First-principles data

amorphous Ga-Zn oxide (Ga:Zn = 2:1), O atom (neighbours Ga at 1.90 Å (which has 4 O), Zn at 1.98 Å (4 O), Zn at 2.05 Å (4 O), Zn at 2.10 Å (4 O); 1.75 Å from the defect) at an O vacancy (charge +2; the missing O was bonded to 2 Ga and 2 Zn; nearest metals Ga at 1.8 Å, Zn at 2.3 Å, Zn at 2.6 Å, Ga at 2.6 Å and Zn at 3.0 Å), 1 eV broadening, energy scale calibrated to ZnO's measured peak; LAK with a full core hole on r²SCAN geometries (remark: not checked against measurements; a learned potential made the glass; includes a lasting rearrangement of the glass); O K-edge σ_abs at peak 1 of 3: 0.98 Mb; X-ray absorption cross-section σ at the 2nd of 3 O K-edge peaks: 0.97 Mb; σ_abs at the 3rd of 3 O K-edge peaks: 0.50 Mb
Ge(100)-(2×1), with one Cl on each dimer atom, one impact of a neutral 25 eV Ar atom, incident along the normal, on a line that passes 0.71 Å from Ge 2.6 Å below the top and 1.29 Å from Ge 4.0 Å below the top, slab at 0 K, depths below the host's highest atom, negative above it; r²SCAN molecular dynamics (remark: one trajectory, not a mean); kinetic energy of the impinging particle at a simulation time of 1.2 fs: 25.03 eV; kinetic energy of the impinging particle at a simulation time of 7.1 fs: 24.97 eV; kinetic energy of the impinging particle at a simulation time of 13 fs: 24.57 eV; kinetic energy of the impinging particle at a simulation time of 19 fs: 23.57 eV; kinetic energy of the impinging particle at a simulation time of 25.2 fs: 22.61 eV; kinetic energy of the impinging particle at a simulation time of 31.4 fs: 22.83 eV
amorphous GaZnO_x (Ga/Zn = 1/5), O atom (bonded to 4 Zn; 3.89 Å from the defect) at an O vacancy holding two H (charge 0; as two H on metals; the missing O was bonded to 4 Zn; nearest metals Zn at 1.6 Å, Zn at 2.1 Å, Zn at 2.1 Å, Zn at 2.7 Å and Zn at 3.5 Å); r²SCAN (remark: such values missed their lab check; a learned potential made the glass; includes a lasting rearrangement of the glass); C_Q(¹⁷O): 1.78 MHz; electric-field-gradient (EFG) asymmetry η: 0.60
amorphous GaZnO_x (Ga/Zn = 1/2), H atom (of a hydroxyl; nearest O at 0.979 and 2.01 Å; its O has Ga at 2.04 Å (which has 5 O), Zn at 2.08 Å (4 O)) at interstitial H (charge +1; as a hydroxyl; nearest metals Ga at 2.4 Å, Zn at 2.5 Å, Zn at 2.6 Å, Zn at 2.8 Å and Ga at 2.9 Å); r²SCAN (remark: such values missed their lab check, which had only other elements; a learned potential made the glass; includes a lasting rearrangement of the glass); ²H NMR quadrupolar coupling parameter C_Q: 0.255 MHz; electric-field-gradient (EFG) asymmetry η: 0.07
RhAl (Pm-3m), Ca migration by the vacancy mechanism, on Rh's site, paired with a vacancy of Rh; r²SCAN; net atomic charge of Ca from Bader analysis, lowest-energy state: 1.08 e; m_Ca, lowest-energy state: 0 μB; relaxation volume Ω_rel of the lowest-energy state: 8.7 Å^3; shortest Ca-Al distance in the lowest-energy state: 2.73 Å; shortest Ca-Rh distance in the lowest-energy state: 2.96 Å
CH₃ adsorbed on (321)-oriented Mo precovered with ethylbenzene at 1.2 × 10¹⁴ molecules/cm², 1.67 nm² cell, PhEt: ethylbenzene; rev-vdW-DF2; shortest C–Mo bond length between adsorbate and surface: 2.23 Å; maximum C-H bond length within the adsorbate: 1.13 Å
zincblende ZnSe (#216), Al incorporated on the Zn sublattice complexed with Li incorporated on the Zn sublattice, charge 0, atom: Se with 1 Al at 2.37 Å, 2 Zn at 2.46 Å and 1 Li at 2.51 Å, 2.4 Å from the defect; PBEsol ΔSCF on r²SCAN geometries (remark: such values missed their lab check, which had only other elements); Se 3d core-level binding energy shift from the defect-free crystal: 0.03 eV
polar orthorhombic (Pca21) HfO2 with Mg on 3.12% of the cation sites and Mo on 3.12% of the cation sites, stress-free, one quasi-random Hf30MgMoO64 cell, uniform polarization reversal with the polar and spacer layers swapping roles; r²SCAN (remark: not checked against measurements; another path to the same state is lower); ferroelectric switching barrier: 43.8 meV per formula unit
SiO₂/Si₀.₅Ge₀.₅(001) interface with the Si₀.₅Ge₀.₅ strained to Si, Si dangling bond (backed by two Si and one Ge, a centre of the Pb family) near the interface, 0.9 Å into the Si0.5Ge0.5 from interface 1, total charge 0, reaction: Si-F + H2O → Si-OH + HF; RPBE (remark: one path at one site in one model; the reactants have a lower arrangement; not checked against measurements); initial-state energy relative to the isolated neutral passivated site and gas-phase H₂O: 0.68 eV
amorphous mixed oxide of indium, gallium and zinc in the atomic proportions 4:1:1, Ga atom (bonded to 4 O; 3.60 Å from the defect) at an O vacancy holding one H (charge +1; as H on metal; the missing O was bonded to 2 In, 1 Ga and 1 Zn; nearest metals Ga at 1.6 Å, Zn at 2.1 Å, In at 2.4 Å, In at 2.5 Å and Ga at 3.2 Å); LAK on r²SCAN geometries (remark: such values missed their lab check; a learned potential made the glass; the sign means little, as η is near 1); ⁷¹Ga quadrupole coupling C_Q (eQV_zz/h): -8.9 MHz
alpha-Al₂O₃ (#167), Bi incorporated on the Al sublattice, total spin moment of 1 μB in the -1 charge state and 0 μB in the -2 charge state; HSE06 (remark: such barriers missed their lab check, and real ones can be far lower); classical barrier for electron capture at charge state -1 (configuration-coordinate diagram): 0.06 eV; nonradiative electron capture barrier in the Marcus approximation, charge state -1 before capture: 0.06 eV
hydrogen-passivated Si₀.₅Ge₀.₅(100)-2×1 surface with a single H bonded to every dimer atom, etch step (*Ge)2(*SiH)Ge• + HBr(g) → (*Ge)2(*SiH)GeBr + H(g) (the dangling bond taking Br from HBr), 1.22 nm² surface cell; r²SCAN+rVV10 (remark: this method missed its lab check on barriers; a lower path may exist; no saddle was found; one random arrangement of the alloy; semilocal DFT tends to lower or remove radicals' barriers); intrinsic activation barrier (referenced to the adsorbed reactants): 0.87 eV
amorphous mixed oxide of indium, gallium and zinc in the atomic proportions 10:1:1, O atom (neighbours Ga at 1.84 Å (which has 4 O), Zn at 1.87 Å (4 O), In at 2.12 Å (5 O); 3.91 Å from the defect) at an O vacancy holding one H (charge -1; as H on metal; the missing O was bonded to 2 In and 1 Ga; nearest metals In at 1.6 Å, In at 2.1 Å, Ga at 2.4 Å, Zn at 3.6 Å and In at 3.9 Å); r²SCAN (remark: not checked against measurements; a learned potential made the glass; it may ionize in a larger cell; metals trap two of the electrons, and in HSE06 such forms are almost never as stable as charge +1; without the cell's charged background, about 0.2 eV higher per unit of positive charge; with the core hole its sign may differ); initial-state O 1s core-level binding energy shift relative to the O average in the defect-free film: -0.15 eV; initial-state oxygen 1s core-electron binding energy minus that of the same atom without the defect: -0.60 eV
P at the coincidence interface of Ru(0001) with Ti(0001), one solute atom per 1.01 nm², matched at 16:13 surface cells, rotated by 13.9°, Ti strained by 2.2% and 2.2%; PBEsol (remark: the same calculation in r2SCAN missed its lab check; an idealized interface, with no sites tried inside the Ti; a lower structure may exist; the conductor would break within itself first); ΔW_sep per solute atom (Rice-Wang), solute on the Ti fracture surface, negative for embrittlement: -0.85 eV
monoclinic HfO₂, N incorporated on the O sublattice complexed with Nb incorporated on the Hf sublattice, charge +1, spin 1/2, on the O site with 3 Hf at a mean 2.08 Å, about C1 symmetry, nucleus: Nb with 6 O at 1.92 to 2.20 Å and 1 N at 2.01 Å, part of the defect, 2.01 Å from the atom with the most spin; HSE06 (remark: transition-metal guests' couplings missed their lab check; this charge is never the stable one); isotropic part of the ⁹³Nb hyperfine tensor: -47.6 MHz; axial part (A∥ − A_iso)/2 of the niobium-93 hyperfine tensor: -2.97 MHz
bare AlN(10-10), band of the umbrella of CH3 bonded to N (mixed with the antisymmetric deformation of CH3 bonded to N; 7 modes per cell) at the reacting site after the step Hf(NMe2)4 → Hf(NMe2)3* + NMe2*, 0.9 nm² cell; rev-vdW-DF2 (remark: the product may have lower forms); harmonic freq. (intensity-weighted avg.): 1388 cm⁻¹
amorphous-phase ZrSiO₄, reaction Zr-O + NH3 → Zr-NH2 + H-O of one molecule with one Zr-O bond, for the bond that gave the lowest TS in the search; rev-vdW-DF2 on r²SCAN+rVV10 geometries (remark: barely checked against measurements; a learned potential made the glass; probably about 0.2 eV too low, to judge by coupled cluster on molecules; the search is unsure in glasses with a metal; the attacked bond doesn't fully break); activation energy relative to the molecule's lowest-energy state next to the bond: 0.82 eV
m-ZrO₂, Sr incorporated on the Zr sublattice complexed with an O vacancy, charge -1, spin 1/2, on the O site with 3 Zr at a mean 2.09 Å, about C1 symmetry, nucleus: Sr with 6 O at 2.29 to 2.53 Å, part of the defect, 3.78 Å from the atom with the most spin; DD-PBE0 on HSE06 geometries (remark: the isotropic part lacks core polarization); isotropic ⁸⁷Sr hyperfine coupling constant: -54.3 MHz; b(⁸⁷Sr) (hyperfine convention A∥ = a + 2b): -6.06 MHz
amorphous InGaO_x (In/Ga = 1/2), O atom (bonded to 2 In and 1 Ga at 1.88 to 2.19 Å), pristine, quenched model 7; LAK on r²SCAN geometries (remark: such values missed their lab check; a learned potential made the glass); C_Q(¹⁷O): 4.11 MHz
sublimation of 2 mol of solid VF₅ to 1 mol of gaseous V₂F₁₀, chain structure, space group Pnma, 8 formula units per primitive cell; r²SCAN+rVV10//rev-vdW-DF2 (remark: the same calculation in rev-vdW-DF2 missed its lab check on differences between like compounds); molar enthalpy of sublimation at T = 298 K: 79.3 kJ/mol
hydroxylated anatase TiO2(001), with 4.7 terminal OH per nm², C atom (in C2H7O3Ti; bonded to 3 H and O; one of 2 alike) of the adsorbed product of the step O-Ti(OMe)3* + H2O → O-Ti(OH)(OMe)2* + MeOH (earlier: Ti(OMe)4 monomer binds at O-H and loses OMe as MeOH), coverage 0.78 per nm²; PBEsol ΔSCF on r²SCAN+rVV10 geometries (remark: its lab check passed, but had no case like this; the real surface's full reconstruction is left out; the product may have lower forms); C 1s binding energy (referenced to the vacuum level of the adsorbate-free surface, calibrated to one measured line): 291.53 eV
ordered In₀.₁₂₅Al₀.₈₇₅N (#8), Re incorporated on the In sublattice, ordered compound, μi set to the pure elements; rev-vdW-DF2 with HSE06 band edges (remark: not checked against measurements); energy of defect formation with the Fermi level at the gap centre: 2.34 eV; thermodynamically stable charge state at EF = E_VBM + Eg/2: 2 e
β-Si3N4 (P63/m), Ti on Si's site next to a vacancy of N, on the N site with 3 Si neighbours at a mean 1.73 Å, net spin 0 μB at charge +3 and 1 μB at charge +2, in a metastable form at charge +2; HISS (remark: it has rearranged away from the named sites; one charge is never the lowest (negative U)); mass-weighted displacement ΔQ between charge states +3 and +2: 1.18 amu^½ Å; ΔR_max between charge states +3 and +2: 0.11 Å
Al(100) + 12.6 S/nm² (adsorbed on the bare surface), reaction H2S(g) → S(surface) + H2(g), 1.27 nm² surface cell; r²SCAN+rVV10 (remark: this method missed its lab check; a rebuilt layer, which a real surface needn't reach); mean energy of reaction for building up this coverage from zero: -1.85 eV